Simulation summary

We ran HSE06 on CsPb2BiF8 (P-3m1) and found that its volume is 19.5 Å³ per atom.
We ran r²SCAN+rVV10 on trigonal Mg₂H₂O (P3̄m1) (orbitals: H Mg O) and found that its calculated band gap of a free layer is 5.66 eV.
We ran PBE, unrelaxed on hexagonal NiSe and found that its mean altermagnetic splitting in PBE is 0.000 eV, its largest altermagnetic splitting in PBE is 0.00 eV, its spin polarisation of a current along its best direction in PBE is 0.0 % and its largest site moment in PBE is 0.00 μB.
When orthorhombic EuSeO₃ (Ama2) is calculated with r²SCAN, the volume is 15.0 Å³ per atom.
When tetragonal Mn₂RuP₂ (P4̄m2) is calculated with r²SCAN, the volume is 13.4 Å³ per atom.
When La2IBr2 (C2/m) is calculated with HSE06, the calculated least direct gap is 0.83 eV.
When SrAuCl (Pnma) is calculated with HSE06, the calculated least direct gap is 1.77 eV.
We ran r²SCAN on trigonal Eu₂C₆S (P3̄m1) and found that its net moment is 1.56 μB per atom.
When hexagonal CaRh₂B (P6₂22) is calculated with r²SCAN, the energy of formation is -0.49 eV per atom.
We ran PBE on hexagonal YAlO₃ (P6₃/mmc) and found that its density is 4.53 g/cm³, its energy above competing phases is 95 meV/atom and its cohesive energy is 6.62 eV/atom. As measured, YAlO3 (Pnma) has a density of 5.37 g/cm³ (298 K, Ce-activated).
We ran HSE06 on cubic LaAc₃Fe₄O₁₂ (Im3̄m) and found that its volume is 12.3 Å³ per atom.
We ran r²SCAN+U on K2CoO3 (Imm2) and found that its largest atomic moment is 2.89 μB, its magnetisation is 0.00 T and its lead of parallel spins over the best other order is -150 meV per magnetic atom.